First-principles data

Q: What does r²SCAN give for Cr3GaHfSe8 [R3m, #160]?
A: The unit-cell parameter a is 7.465 Å and the c lattice constant is 18.26 Å.

Task: estimate the GGA-PBEsol result for P substituting for O (4-fold site) in LaSbO4 [C2/c] (1 in 16).
Answer: unit-cell parameter a 7.188 Å, b lattice parameter 11.29 Å, c lattice constant 5.236 Å, ⟨d⟩ from the doped site to its 2 NNs 2.440 Å and relative change in volume per atom 4.613 %